Relaxed structures from a DFT study of As on N's site at the perfect screw dislocation in BN (F-43m)

They can include metastable forms and reference structures, such as a clean host or a free molecule. Learned potentials proposed many of the starting structures, and made any amorphous part.

The defect in the dipole's cell (AsB288N287), relaxed in r2SCAN:
576
Lattice="13.5706 -12.5353 1.2763 13.1723 12.5353 -1.2763 0 0 10.2107" pbc="T T T"
N 7.885 5.987 -0.605
B 9.376 6.492 -0.479
N 9.377 8.036 -0.457
N 10.878 3.883 -0.353
N 16.78 6.03 -0.356
B 18.26 6.559 -0.432
N 15.312 3.93 -0.273
B 12.352 4.417 -0.311
B 16.779 4.471 -0.328
N 12.346 5.978 -0.335
B 13.819 6.518 -0.31
N 13.814 8.081 -0.285
B 10.856 8.562 -0.342
B 15.283 8.621 -0.278
N 10.855 10.111 -0.258
N 13.869 1.822 -0.156
B 15.32 2.366 -0.193
N 15.266 10.188 -0.199
B 12.307 10.667 -0.173
N 12.473 -0.29 0.03
B 9.505 0.195 0.01
B 25.102 0.213 0.004
B 2.745 0.284 0.022
B 13.912 0.254 -0.018
B 16.917 -1.81 0.191
N 8.152 -0.383 0.246
B 7.048 0.389 0.244
N 2.716 1.852 0.166
B 4.164 2.398 0.25
N 11.047 -2.397 0.252
B 21.902 2.429 0.264
N 4.163 3.952 0.339
N 9.574 -4.476 0.455
B 19.935 -3.922 0.505
N 19.923 -2.372 0.454
B 8.083 -1.855 0.482
N 7.131 1.865 0.506
N 21.983 3.958 0.48
B 5.64 4.474 0.457
B 7.13 6.528 0.603
N 20.439 1.845 0.736
B 6.572 -3.892 0.767
N 6.57 -2.331 0.816
B 21.42 -1.929 0.771
B 8.649 2.33 0.792
N 8.641 3.891 0.764
B 19.001 4.479 0.818
N 10.123 5.964 0.845
N 19.008 6.032 0.798
N 5.085 -4.415 0.866
N 17.523 3.954 0.937
B 10.129 4.407 0.865
B 11.603 6.492 0.92
B 16.036 6.544 0.942
N 11.601 8.048 0.949
N 21.478 -0.491 0.991
B 20.411 0.35 1.009
B 17.516 2.398 1.021
N 13.1 3.903 0.998
B 14.568 4.443 0.993
N 14.563 6.006 0.966
N 16.031 8.108 0.966
B 13.068 8.591 1.003
B 3.551 -1.807 1.083
N 11.659 1.796 1.079
N 16.069 1.85 1.107
B 13.115 2.338 1.079
N 13.057 10.156 1.083
B 14.511 10.702 1.12
N 25.854 -0.297 1.241
B 22.879 -0.049 1.184
N 10.289 -0.318 1.343
N 14.667 -0.263 1.299
N 3.499 -0.234 1.253
N 19.056 -0.218 1.294
B 11.715 0.225 1.265
B 0.554 0.254 1.291
B 4.923 0.324 1.332
B 16.106 0.283 1.251
N 11.917 -10.73 1.449
B 14.706 -1.83 1.431
B 13.356 -10.194 1.455
B 13.267 -3.932 1.549
N 13.252 -2.371 1.469
N 17.683 -2.332 1.547
B 10.298 -1.876 1.526
N 4.91 1.88 1.524
N 13.318 -8.62 1.552
B 14.78 -8.085 1.559
N 14.77 -6.522 1.587
B 11.804 -6.023 1.633
B 16.24 -5.99 1.61
N 11.797 -4.468 1.604
N 16.231 -4.428 1.587
B 17.705 -3.902 1.627
B 19.15 -1.807 1.575
B 10.334 -8.105 1.685
N 10.321 -6.549 1.708
N 8.836 -2.415 1.703
As 22.759 1.745 1.67
B 6.368 2.41 1.707
N 19.212 -6.513 1.756
B 8.827 -3.944 1.775
N 6.39 3.944 1.782
N 20.7 -4.457 1.871
B 21.239 4.458 1.89
N 7.885 5.989 1.948
B 7.323 -5.987 1.951
N 7.326 -4.435 1.96
N 19.751 3.947 2.049
B 7.886 4.436 1.952
B 22.201 -3.971 2.057
N 22.21 -2.451 2.128
B 19.716 2.41 2.13
B 9.377 6.492 2.076
B 18.261 6.558 2.122
N 9.379 8.036 2.1
B 4.335 -3.895 2.201
B 5.786 -1.791 2.249
N 9.427 1.777 2.227
N 10.878 3.883 2.2
B 12.353 4.416 2.242
B 16.781 4.47 2.225
N 12.347 5.978 2.219
N 16.781 6.029 2.197
B 13.82 6.517 2.243
B 10.859 8.558 2.22
N 4.317 -2.325 2.281
B 23.687 -1.929 2.318
N 18.265 1.876 2.303
B 10.894 2.315 2.28
N 15.313 3.93 2.28
N 13.815 8.08 2.269
B 15.283 8.62 2.275
N 10.862 10.102 2.311
N 13.87 1.822 2.397
B 15.323 2.366 2.361
N 15.266 10.187 2.354
B 12.31 10.665 2.387
N 23.689 -0.404 2.495
N 1.304 -0.264 2.529
N 5.697 -0.204 2.533
B 13.912 0.254 2.535
B 18.287 0.319 2.494
N 12.473 -0.29 2.583
N 16.863 -0.237 2.575
B 9.506 0.195 2.562
B 25.105 0.203 2.562
B 2.745 0.285 2.576
N 14.095 -10.711 2.706
B 15.541 -10.167 2.742
B 12.501 -1.855 2.722
B 16.919 -1.809 2.744
N 2.716 1.852 2.721
B 11.311 -10.14 2.816
N 15.525 -8.601 2.826
N 14.017 -4.443 2.837
B 15.484 -3.91 2.83
N 11.047 -2.397 2.806
N 15.463 -2.346 2.751
N 8.152 -0.384 2.799
B 7.048 0.389 2.796
B 4.164 2.399 2.804
N 11.127 -8.592 2.907
B 12.579 -8.077 2.867
B 16.99 -8.064 2.88
N 12.562 -6.527 2.889
N 16.987 -6.506 2.91
B 14.028 -6.001 2.863
B 11.051 -3.951 2.893
N 4.164 3.954 2.893
B 9.572 -6.025 3.033
B 18.465 -5.982 2.984
N 9.573 -4.478 3.009
N 18.46 -4.421 2.963
N 19.942 -2.338 3.009
B 8.083 -1.856 3.034
B 5.641 4.476 3.01
B 19.947 -3.904 3.06
N 7.131 1.865 3.058
N 21.977 3.955 3.122
N 8.076 -6.526 3.162
B 21.891 2.412 3.23
B 7.133 6.533 3.155
B 6.573 -3.893 3.32
B 21.454 -1.862 3.332
B 8.649 2.33 3.345
N 8.641 3.891 3.316
N 5.086 -4.416 3.419
N 6.571 -2.331 3.368
N 20.434 1.891 3.399
B 10.129 4.407 3.418
B 19.001 4.482 3.38
N 10.123 5.964 3.398
N 19.008 6.033 3.351
N 17.525 3.954 3.49
B 14.568 4.443 3.546
N 14.564 6.006 3.519
B 11.604 6.491 3.475
B 16.037 6.544 3.495
N 11.603 8.046 3.505
N 16.032 8.108 3.518
B 3.552 -1.807 3.636
N 21.518 -0.373 3.564
B 20.405 0.396 3.607
N 11.659 1.796 3.631
B 13.116 2.337 3.632
B 17.519 2.398 3.581
N 13.1 3.902 3.551
B 13.07 8.591 3.557
N 13.059 10.155 3.638
N 16.071 1.85 3.661
B 14.513 10.701 3.674
N 25.856 -0.3 3.802
N 3.499 -0.234 3.806
B 11.715 0.225 3.818
B 22.867 0.183 3.841
B 0.554 0.251 3.849
B 16.107 0.283 3.805
N 10.289 -0.318 3.895
N 14.667 -0.262 3.852
N 19.061 -0.208 3.853
B 4.924 0.324 3.885
B 13.362 -10.195 4.048
N 13.252 -2.371 4.022
B 14.707 -1.829 3.984
N 11.937 -10.734 4.054
N 13.319 -8.619 4.113
B 14.781 -8.084 4.116
N 14.772 -6.521 4.141
N 16.234 -4.425 4.14
B 13.267 -3.932 4.103
N 17.688 -2.327 4.1
B 10.298 -1.876 4.079
B 19.156 -1.796 4.13
N 4.91 1.88 4.077
B 11.805 -6.023 4.188
B 16.242 -5.988 4.164
N 11.797 -4.468 4.159
B 17.709 -3.897 4.181
B 10.33 -8.102 4.257
N 10.321 -6.55 4.266
N 19.214 -6.508 4.309
B 8.827 -3.944 4.328
N 8.836 -2.415 4.255
N 22.77 1.809 4.259
B 6.368 2.411 4.26
N 6.39 3.945 4.335
N 20.703 -4.446 4.422
B 7.323 -5.986 4.509
N 7.327 -4.434 4.513
B 7.886 4.437 4.504
B 21.243 4.481 4.454
N 7.886 5.992 4.499
B 22.201 -3.955 4.604
N 19.743 3.965 4.617
B 9.377 6.496 4.625
N 9.377 8.046 4.647
N 22.209 -2.418 4.672
B 19.704 2.423 4.699
N 16.78 6.03 4.749
B 18.26 6.56 4.676
B 4.335 -3.895 4.753
N 4.318 -2.325 4.833
B 5.787 -1.791 4.802
N 9.427 1.777 4.78
B 10.894 2.315 4.832
N 10.878 3.883 4.752
N 15.312 3.93 4.832
B 12.353 4.416 4.795
B 16.78 4.471 4.78
N 12.348 5.977 4.771
B 13.82 6.517 4.796
N 13.815 8.08 4.821
B 10.855 8.57 4.765
B 15.284 8.62 4.828
B 23.675 -1.892 4.854
N 13.87 1.822 4.949
N 18.257 1.882 4.869
B 15.322 2.366 4.915
N 10.852 10.128 4.85
N 15.267 10.187 4.907
B 12.307 10.674 4.934
N 23.665 -0.324 5.04
N 1.305 -0.265 5.084
N 12.473 -0.29 5.136
N 5.697 -0.204 5.085
N 16.863 -0.236 5.129
B 9.506 0.195 5.115
B 25.093 0.223 5.115
B 2.746 0.284 5.13
B 13.912 0.255 5.088
B 18.284 0.324 5.053
N 14.102 -10.711 5.274
B 15.545 -10.167 5.303
N 15.463 -2.347 5.304
B 12.501 -1.854 5.275
B 16.92 -1.808 5.298
B 7.049 0.389 5.348
N 2.718 1.852 5.277
B 11.095 -10.202 5.406
N 15.526 -8.601 5.381
B 12.561 -8.108 5.418
B 16.991 -8.063 5.434
N 12.548 -6.545 5.442
B 14.023 -6.01 5.416
N 14.014 -4.448 5.39
B 11.051 -3.95 5.446
B 15.483 -3.912 5.383
N 11.047 -2.396 5.359
N 8.152 -0.383 5.351
B 4.165 2.399 5.357
N 4.165 3.953 5.446
N 11.08 -8.638 5.466
N 16.987 -6.505 5.463
B 18.466 -5.98 5.537
N 18.461 -4.42 5.516
B 9.571 -6.02 5.591
N 9.574 -4.475 5.563
B 19.948 -3.901 5.614
N 19.944 -2.336 5.564
B 8.083 -1.855 5.587
N 7.132 1.865 5.611
B 22.025 2.341 5.615
N 22.003 3.914 5.636
B 5.641 4.476 5.563
N 8.072 -6.511 5.727
B 7.132 6.532 5.707
B 6.572 -3.891 5.874
N 6.571 -2.33 5.921
B 21.455 -1.858 5.893
N 20.487 1.874 5.895
B 8.65 2.331 5.897
N 8.641 3.891 5.868
B 18.999 4.488 5.931
N 10.123 5.966 5.948
N 19.005 6.039 5.907
N 5.085 -4.415 5.971
N 17.521 3.957 6.045
B 10.129 4.408 5.969
B 11.603 6.493 6.024
B 16.036 6.545 6.048
N 21.521 -0.38 6.128
B 20.414 0.394 6.144
B 17.515 2.4 6.135
N 13.099 3.903 6.103
B 14.567 4.443 6.098
N 14.563 6.006 6.071
N 11.6 8.051 6.05
N 16.031 8.108 6.071
B 13.069 8.593 6.107
B 3.553 -1.807 6.189
N 11.658 1.796 6.184
N 16.067 1.851 6.215
B 13.115 2.337 6.184
N 13.057 10.158 6.187
B 14.513 10.703 6.225
N 25.85 -0.292 6.349
N 10.289 -0.318 6.448
N 14.666 -0.263 6.405
N 3.5 -0.235 6.358
N 19.064 -0.206 6.404
B 11.715 0.225 6.37
B 22.876 0.195 6.373
B 0.55 0.253 6.398
B 4.924 0.324 6.437
B 16.105 0.284 6.358
B 14.706 -1.83 6.537
N 11.866 -10.734 6.588
B 13.329 -10.194 6.583
N 13.251 -2.372 6.574
B 10.298 -1.876 6.632
N 4.912 1.88 6.629
N 13.306 -8.626 6.662
B 14.776 -8.088 6.666
N 14.767 -6.525 6.693
B 11.801 -6.029 6.74
B 16.24 -5.99 6.716
N 11.796 -4.471 6.711
N 16.232 -4.427 6.693
B 13.266 -3.935 6.655
B 17.708 -3.898 6.733
N 17.688 -2.327 6.653
B 19.157 -1.795 6.683
N 22.795 1.788 6.726
B 10.323 -8.112 6.803
N 10.319 -6.554 6.817
N 8.836 -2.413 6.808
B 6.369 2.41 6.812
N 19.214 -6.509 6.861
B 8.826 -3.942 6.882
N 6.39 3.944 6.887
N 20.703 -4.448 6.974
B 21.25 4.455 6.984
B 7.323 -5.981 7.062
N 7.325 -4.43 7.068
B 7.886 4.436 7.056
N 7.885 5.988 7.051
B 22.201 -3.956 7.155
N 22.208 -2.422 7.224
B 19.727 2.416 7.226
N 19.749 3.955 7.157
B 9.376 6.493 7.176
B 18.258 6.563 7.227
N 9.377 8.038 7.197
B 4.335 -3.894 7.307
N 9.427 1.778 7.332
N 10.878 3.884 7.304
B 12.352 4.417 7.347
B 16.777 4.473 7.331
N 12.346 5.979 7.322
N 16.778 6.032 7.302
B 13.819 6.518 7.348
B 10.856 8.564 7.312
N 4.318 -2.324 7.386
B 23.672 -1.888 7.401
B 5.786 -1.79 7.355
N 18.264 1.881 7.41
B 10.894 2.315 7.385
N 15.31 3.931 7.384
N 13.814 8.081 7.373
B 15.283 8.621 7.38
N 10.853 10.115 7.393
N 13.867 1.822 7.501
B 15.318 2.366 7.466
N 15.266 10.188 7.458
B 12.308 10.671 7.484
N 1.304 -0.264 7.633
N 23.664 -0.324 7.584
N 5.697 -0.203 7.638
B 13.911 0.254 7.64
B 18.286 0.324 7.602
N 12.472 -0.29 7.688
N 16.863 -0.236 7.681
B 9.506 0.196 7.668
B 25.093 0.223 7.666
B 2.745 0.284 7.68
N 14.081 -10.711 7.815
B 15.536 -10.168 7.849
B 12.5 -1.855 7.827
B 16.919 -1.808 7.849
N 2.716 1.851 7.823
B 11.098 -10.213 7.939
N 15.521 -8.603 7.932
N 14.012 -4.45 7.942
B 15.481 -3.913 7.935
N 11.046 -2.397 7.911
N 15.462 -2.348 7.856
N 8.152 -0.382 7.904
B 7.049 0.39 7.901
B 4.165 2.398 7.907
N 11.079 -8.642 8.015
B 12.555 -8.111 7.97
B 16.989 -8.065 7.986
N 12.546 -6.548 7.994
N 16.985 -6.507 8.015
B 14.02 -6.012 7.968
B 11.05 -3.952 7.998
N 4.164 3.952 7.997
B 9.57 -6.025 8.14
B 18.465 -5.983 8.089
N 9.573 -4.478 8.114
N 18.459 -4.423 8.068
N 19.941 -2.342 8.116
B 8.083 -1.854 8.14
B 22.03 2.336 8.099
B 5.64 4.473 8.114
B 19.946 -3.906 8.166
N 7.131 1.865 8.163
N 22.007 3.909 8.165
N 8.076 -6.525 8.267
B 7.13 6.526 8.259
B 6.571 -3.888 8.425
B 21.452 -1.868 8.444
N 20.488 1.863 8.418
B 8.649 2.331 8.45
N 8.641 3.891 8.421
N 5.084 -4.413 8.525
N 6.57 -2.328 8.474
B 10.129 4.408 8.522
B 18.997 4.484 8.475
N 10.122 5.965 8.501
N 19.004 6.037 8.455
N 17.519 3.956 8.593
N 14.562 6.007 8.624
B 11.602 6.493 8.577
B 16.035 6.545 8.6
N 11.6 8.05 8.603
N 16.031 8.109 8.624
B 3.552 -1.806 8.741
N 21.52 -0.39 8.676
B 20.414 0.386 8.684
N 11.658 1.797 8.737
B 13.114 2.338 8.737
B 17.509 2.399 8.678
N 13.099 3.903 8.656
B 14.566 4.444 8.651
B 13.068 8.592 8.66
N 13.056 10.157 8.738
N 16.063 1.851 8.762
B 14.512 10.703 8.777
N 25.853 -0.294 8.899
N 3.499 -0.234 8.91
B 11.715 0.225 8.923
B 22.875 0.181 8.903
B 0.554 0.253 8.947
B 16.103 0.283 8.908
N 10.289 -0.318 9
N 14.665 -0.263 8.957
N 19.064 -0.21 8.955
B 4.924 0.324 8.99
N 11.868 -10.736 9.132
B 13.328 -10.194 9.13
N 13.251 -2.373 9.127
B 14.705 -1.831 9.089
N 13.306 -8.627 9.213
B 14.775 -8.089 9.218
N 14.766 -6.526 9.245
N 16.23 -4.429 9.245
B 13.265 -3.935 9.207
N 17.684 -2.331 9.204
B 10.298 -1.876 9.184
B 19.152 -1.805 9.234
N 22.8 1.786 9.208
N 4.91 1.879 9.181
B 10.325 -8.114 9.347
B 11.8 -6.029 9.292
B 16.239 -5.992 9.268
N 11.796 -4.471 9.263
B 17.705 -3.902 9.285
N 10.319 -6.555 9.368
N 19.212 -6.513 9.413
B 8.826 -3.942 9.432
N 8.836 -2.414 9.36
B 6.368 2.41 9.365
N 6.389 3.944 9.44
N 20.699 -4.459 9.526
B 21.236 4.487 9.519
B 7.321 -5.98 9.604
N 7.325 -4.43 9.615
B 7.885 4.435 9.609
B 22.199 -3.971 9.704
N 19.741 3.955 9.701
N 22.203 -2.449 9.769
B 19.695 2.409 9.764
B 4.334 -3.894 9.859
N 4.317 -2.324 9.939
B 23.677 -1.919 9.937
B 5.786 -1.79 9.907
N 9.427 1.778 9.885
N 18.245 1.879 9.95
B 10.894 2.315 9.938
N 23.673 -0.378 10.106
B 18.28 0.321 10.149
N 1.304 -0.264 10.185
N 5.697 -0.204 10.191
N 16.86 -0.238 10.232
N 14.096 -10.711 10.357
B 15.542 -10.168 10.396
N 15.461 -2.348 10.409
B 12.501 -1.855 10.38
B 11.107 -10.211 10.478
N 15.524 -8.603 10.482
B 12.559 -8.109 10.522
B 16.989 -8.066 10.537
N 12.547 -6.546 10.546
B 14.021 -6.011 10.521
N 14.012 -4.449 10.495
B 11.051 -3.95 10.55
B 15.481 -3.913 10.488
N 11.08 -8.641 10.565
N 16.984 -6.509 10.567
B 18.461 -5.988 10.642
N 18.453 -4.432 10.621
B 9.571 -6.021 10.688
N 8.071 -6.51 10.807
